DFT results

DFT (r2SCAN) run on Sr3Cu4Ge4 [Immm] finished: interband ε2 at 3 eV = 9.0, interband ε2 at 5 eV = 6.8
r2SCAN+rVV10 run on Y6Sb3PSe2 [C2/m] finished: interband ε2 at 0.5 eV = 7.6, interband ε2 at 0.75 eV = 2.5, interband ε2 at 1 eV = 1.8, interband ε2 at 1.25 eV = 3.8, interband ε2 at 1.5 eV = 4.7, interband ε2 at 2 eV = 7.0